First-principles data

compound & case & functional & remark & mean energy of the majority-spin Nb d level in the conduction band (above the valence band edge) [eV] & bottom of the majority-spin Nb d level in the conduction band (above the valence band edge) [eV] & top of the majority-spin Nb d level in the conduction band (above the valence band edge) [eV] & filling of the majority-spin Nb d level in the conduction band [%] & share on Nb of the majority-spin Nb d level in the conduction band [%] \\
\hline
Nb-doped MgZnO2 (Pmc2₁) with 3.12% of the Zn sites replaced by Nb (6.6×10²⁰ cm⁻³) & ordered alloy, periodic array of neutral dopants, at the undoped r2SCAN lattice, no spin-orbit coupling & TASK on r2SCAN geometries & not checked against measurements & 5.46 & 5.23 & 6.17 & 0.0 & 61 \\